With r2SCAN+U, we obtain for monoclinic FrFeF3 (C2/m, no. 12) a Fe 3d orbital occupancy per atom of 6.1, an occupied Fe 3d band center relative to the valence band maximum of -3.55 eV, a F 2p orbital occupancy per atom of 5.8 and an occupied F 2p band center relative to the valence band maximum of -4.80 eV. Calculations on Ca2NiAu3Ga4 (P-4m2) with DFT-r2SCAN yield a Ga 4p orbital occupancy per atom of 2.6 and a Ga 4p-band center vs. E_F (occupied states) of -3.15 eV. With DFT-r2SCAN, we obtain for rhombohedral YSc2Pd4Al (R-3m, no. 166) an Y 4d orbital occupancy per atom of 2.0, an Y 4d-band center vs. E_F (occupied states) of -2.22 eV, a Sc 3d orbital occupancy per atom of 1.7, a Sc 3d-band center vs. E_F (occupied states) of -2.41 eV, a Pd 4d orbital occupancy per atom of 9.3 and a Pd 4d-band center vs. E_F (occupied states) of -3.59 eV. Calculations on cubic Cs4KMn3Br12 (Im-3m, no. 229) with r2SCAN+U+rVV10 yield a Cs 5p orbital occupancy per atom of 6.0, a Cs 5p-band center vs. E_F (occupied states) of -7.16 eV, a K 3p orbital occupancy per atom of 6.0, a K 3p-band center vs. E_F (occupied states) of -12.50 eV, a Mn 3d orbital occupancy per atom of 5.2 and a Mn 3d-band center vs. E_F (occupied states) of -3.86 eV. Calculations on La2YPd2 (P4/mbm) with DFT-r2SCAN yield a La 5d orbital occupancy per atom of 2.2, a La 5d-band center vs. E_F (occupied states) of -1.94 eV, a La 4f orbital occupancy per atom of 0.2, a La 4f-band center vs. E_F (occupied states) of -1.94 eV, an Y 4d orbital occupancy per atom of 1.8 and an Y 4d-band center vs. E_F (occupied states) of -1.39 eV. With DFT-r2SCAN, we obtain for tetragonal La2Ni3InGe4 (P-4m2, no. 115) a La 5d orbital occupancy per atom of 2.3, a La 5d-band center vs. E_F (occupied states) of -2.84 eV, a La 4f orbital occupancy per atom of 0.2, a La 4f-band center vs. E_F (occupied states) of -1.81 eV, a Ni 3d orbital occupancy per atom of 8.9 and a Ni 3d-band center vs. E_F (occupied states) of -1.92 eV. Calculations on monoclinic In3SnSe6 (P2_1/m, no. 11) with r2SCAN+rVV10 yield an In 5s orbital occupancy per atom of 1.0, an In 5s-band center vs. E_F (occupied states) of -5.86 eV, an In 5p orbital occupancy per atom of 1.6, a Sn 5s orbital occupancy per atom of 1.6, a Sn 5s-band center vs. E_F (occupied states) of -6.31 eV and a Sn 5p orbital occupancy per atom of 1.9. With DFT-r2SCAN, we obtain for RbAcPd6O8 (Pm-3) a Rb 4p orbital occupancy per atom of 5.9, a Rb 4p-band center vs. E_F (occupied states) of -8.93 eV, an Ac 6d orbital occupancy per atom of 1.2, an Ac 6d-band center vs. E_F (occupied states) of -4.34 eV, an Ac 5f orbital occupancy per atom of 0.6 and an Ac 5f-band center vs. E_F (occupied states) of -3.61 eV. With r2SCAN+U+rVV10, we obtain for monoclinic K2Mo2O5(C2O4)2·2H2O (P2_1/c, no. 14) a C 2p orbital occupancy per atom of 1.9, an occupied C 2p band center relative to the valence band maximum of -6.14 eV, an O 2p orbital occupancy per atom of 4.7 and an occupied O 2p band center relative to the valence band maximum of -2.92 eV. Calculations on Sr2Pt6GeSi (C2/m) with DFT-r2SCAN yield a Pt 5d orbital occupancy per atom of 9.2, a Pt 5d-band center vs. E_F (occupied states) of -3.20 eV, a Ge 4s orbital occupancy per atom of 1.4, a Ge 4s-band center vs. E_F (occupied states) of -9.70 eV, a Ge 4p orbital occupancy per atom of 3.0 and a Ge 4p-band center vs. E_F (occupied states) of -4.03 eV. Calculations on hexagonal BaCaReN3 (P6_3/mmc, no. 194) with DFT-r2SCAN yield a Ba 5p orbital occupancy per atom of 6.0, an occupied Ba 5p band center relative to the valence band maximum of -12.10 eV, a Re 5d orbital occupancy per atom of 4.7, an occupied Re 5d band center relative to the valence band maximum of -3.02 eV, a N 2p orbital occupancy per atom of 4.3 and an occupied N 2p band center relative to the valence band maximum of -2.21 eV. Calculations on orthorhombic MnFeAl12 (Amm2, no. 38) with DFT-r2SCAN yield a Mn 3d orbital occupancy per atom of 6.3, a Mn 3d-band center vs. E_F (occupied states) of -1.75 eV, a Fe 3d orbital occupancy per atom of 7.2, a Fe 3d-band center vs. E_F (occupied states) of -1.89 eV, an Al 3p orbital occupancy per atom of 2.1 and an Al 3p-band center vs. E_F (occupied states) of -4.37 eV. Calculations on tetragonal GaZrSe (I4/mmm, no. 139) with DFT-r2SCAN yield a Ga 4s orbital occupancy per atom of 1.1, a Ga 4s-band center vs. E_F (occupied states) of -6.23 eV, a Ga 4p orbital occupancy per atom of 2.2, a Ga 4p-band center vs. E_F (occupied states) of -2.76 eV, a Zr 4d orbital occupancy per atom of 3.0 and a Zr 4d-band center vs. E_F (occupied states) of -2.53 eV. Calculations on NdMn2O5 (Pbam) with r2SCAN+U yield a Nd 5d orbital occupancy per atom of 1.2, an occupied Nd 5d band center relative to the valence band maximum of -3.30 eV, a Mn 3d orbital occupancy per atom of 4.8, an occupied Mn 3d band center relative to the valence band maximum of -3.63 eV, an O 2p orbital occupancy per atom of 5.0 and an occupied O 2p band center relative to the valence band maximum of -2.86 eV. With DFT-r2SCAN, we obtain for orthorhombic LaAu2Al4 (Pnma, no. 62) an Al 3p orbital occupancy per atom of 2.1 and an Al 3p-band center vs. E_F (occupied states) of -3.49 eV. With DFT-r2SCAN, we obtain for tetragonal Y5Ir4Cu (P4/mmm, no. 123) an Y 4d orbital occupancy per atom of 2.1, an Y 4d-band center vs. E_F (occupied states) of -2.70 eV, an Ir 5d orbital occupancy per atom of 8.1, an Ir 5d-band center vs. E_F (occupied states) of -2.55 eV, a Cu 3d orbital occupancy per atom of 9.7 and a Cu 3d-band center vs. E_F (occupied states) of -3.01 eV.